Simulation summary

[r²SCAN+D3(BJ)] InBiS₃ (indium bismuth sulfide) [C2/m, monoclinic]: volumetric mass density = 5.548 g cm⁻³, average nearest-neighbor distance = 2.584 Å, lattice parameter along the a axis = 18.91 Å, length of lattice vector b = 4.008 Å, c-axis lattice parameter = 6.644 Å, cell angle beta (conventional cell) = 93.17 deg
[r2SCAN] GaAl₅N₅As [Cm, monoclinic]: volumetric mass density = 3.996 g cm⁻³, average nearest-neighbor distance = 1.944 Å, lattice parameter along the a axis = 13.89 Å, length of lattice vector b = 3.260 Å, c-axis lattice parameter = 6.594 Å, cell angle beta (conventional cell) = 103.3 deg
[r2SCAN] CdMg₃ZnS₂Te₃ [Cm, monoclinic]: volumetric mass density = 4.083 g cm⁻³, average nearest-neighbor distance = 2.529 Å, lattice parameter along the a axis = 14.37 Å, length of lattice vector b = 4.313 Å, c-axis lattice parameter = 10.58 Å, cell angle beta (conventional cell) = 120.1 deg
[r2SCAN] Ti₂NAs [P6₃/mmc, hexagonal]: volumetric mass density = 5.979 g cm⁻³, average nearest-neighbor distance = 2.252 Å, lattice parameter along the a axis = 3.195 Å, c-axis lattice parameter = 11.60 Å, average distance from the As site to its 6 nearest neighbors = 2.590 Å
[PBEsol] cubic CsYbCl₃, under uniaxial strain of +1.6% in the [110] direction: volumetric mass density = 4.591 g cm⁻³, mean ε_trans = -0.482 %
[r2SCAN] Cd2SnSe2Te [C2/m]: volumetric mass density = 6.673 g cm⁻³, average nearest-neighbor distance = 2.869 Å, mean bond length at the Cd site for 6-fold coordination = 2.952 Å
[PBEsol] LaCo₂PtAl₂ intermetallic [Cccm, orthorhombic]: volumetric mass density = 8.775 g cm⁻³, average nearest-neighbor distance = 2.545 Å, lattice parameter along the a axis = 5.444 Å, length of lattice vector b = 9.258 Å, c-axis lattice parameter = 7.597 Å, mean bond length at the Pt site for 8-fold coordination = 2.594 Å
[r²SCAN+D3(BJ)] ordered SnS₁.₅Se₀.₅ [P3̄m1, trigonal]: volumetric mass density = 4.783 g cm⁻³, average nearest-neighbor distance = 2.596 Å, lattice parameter along the a axis = 7.398 Å, c-axis lattice parameter = 6.043 Å, average distance from the Sn site to its 6 nearest neighbors = 2.605 Å
[r2SCAN] cubic HfO2 [Fm-3m]: volumetric mass density = 10.80 g cm⁻³, average nearest-neighbor distance = 2.190 Å, lattice parameter along the a axis = 5.058 Å, minimum pair distance r_min around Hf sites = 2.190 Å [experimental value: density 10.3 g/cm³ (fluorite, high-temperature phase), a = 5.12 Å (fluorite)]
[r2SCAN] ZnScS₂ (zinc scandium sulfide) [R3̄m, rhombohedral]: volumetric mass density = 4.130 g cm⁻³, average nearest-neighbor distance = 2.595 Å, lattice parameter along the a axis = 3.583 Å, c-axis lattice parameter = 18.93 Å, average distance from the Zn site to its 6 nearest neighbors = 2.589 Å
[r2SCAN] BTO (BaTiO₃) [R3̄, rhombohedral]: volumetric mass density = 5.383 g cm⁻³, average nearest-neighbor distance = 2.048 Å, lattice parameter along the a axis = 5.435 Å, c-axis lattice parameter = 16.87 Å, average distance from the Ba site to its 6 nearest neighbors = 2.707 Å [experimental value: BaTiO3 (P4mm): density 5.9 g/cm³ (single crystal, given as specific gravity)]
[rVV10] In₂Sb₂Te₃Se₃ [Pm, monoclinic]: volumetric mass density = 5.920 g cm⁻³, average nearest-neighbor distance = 2.861 Å, lattice parameter along the a axis = 7.458 Å, length of lattice vector b = 4.204 Å, c-axis lattice parameter = 9.968 Å, cell angle beta (conventional cell) = 101.3 deg